Computed values

An O atom (in C7H11HfO2; bonded to C and Hf; accepting an H bond from O) of the adsorbed product of the step O-Hf(MeCp)2(OMe)* + H2O → O-Hf(MeCp)(OH)(OMe)* + MeCpH (earlier: Hf(MeCp)2Me(OMe) binds at O-H and loses Me as CH4) on α-cristobalite SiO2(101) with 4.9 single silanols per nm² (coverage 0.61 per nm²) was studied in PBEsol ΔSCF on r2SCAN+rVV10 geometries (remark: its lab check passed, but had no case like this; the product may have lower forms), where its O 1s core-electron binding energy (CEBE) from the adsorbate-free substrate's vacuum level on a scale anchored to one measured line equals 537.40 eV and its O 1s BE shift from the substrate signal equals -0.54 eV.